formula & symmetry & system & method & remark & result & observed \\
\hline
iridium monosilicide & P213 & (001) facet, 4.7 Å film & DFT (r2SCAN) & doubtful: it includes the strain energy of another functional's geometry & surface energy per unit area 1.37 J/m^2 & - \\
Ti3VSi8 & C222 & Ta atom occupying a Ti lattice site (site 2 of 2), 1 in 6 & PW91 & - & density of states within about 0.4 eV of the Fermi energy 0.313 states/eV per atom & - \\
MgNi2Ga & Fm-3m & In substituting for Mg, 1 in 8 & DFT (PBEsol) & - & ΔE_sub 0.39 eV & - \\
Cu2AlInSn2O8 & C2/m & - & SevenNet-0 (machine-learned potential) & - & V/N 12.3 Å^3/atom & - \\
monoclinic hafnium oxide & - & (001) facet, 7.9 Å film & DFT (PBE) & doubtful: the cells may differ in a second way, such as a distortion that only some of them made, so their differences needn't come from the stated change & E_vac − E_CBM 2.80 eV & HfO2 (phase not stated): electron affinity = 2.5 eV \\
AlGaPAs & R3m & - & GFN1-xTB (tight binding) & - & V/N 22.2 Å^3/atom & - \\
GeCSi6 & Cm & (010) facet, 5.6 Å film & DFT (PBEsol) & - & density of states within about 0.2 eV of the Fermi energy 0.252 states/eV per atom & - \\
ordered TiSi0.5Ge0.5 & C2/m & (100) facet, 4.3 Å film & DFT (PBEsol) & - & density of states within about 0.2 eV of the Fermi energy 0.566 states/eV per atom & - \\
hafnium diselenide & P-3m1 & As atom occupying a Se lattice site, under -0.75% of biaxial strain in the (0001) plane, 1 in 18 & MS2 & doubtful: it includes the strain energy of another functional's geometry & ΔE_sub 2.16 eV & - \\
Cd8Se5Te3 & Cm & Br substituting for Se (site 1 of 5), 1 in 10 & MACE-MPA-0+D3(BJ) (machine-learned potential) & - & ΔE_sub -0.02 eV & - \\
KLaHf2O6 & I-42m & - & hybrid DFT (HSE06) & - & calculated widest gap in the density of states around E_F 5.750 eV; calculated occupied-unoccupied gap 5.750 eV & - \\
β-Ge3N4 & P63/m & (0001) surface, 7.8 Å film & PBE+D3 & - & E_vac − E_VBM 5.95 eV & - \\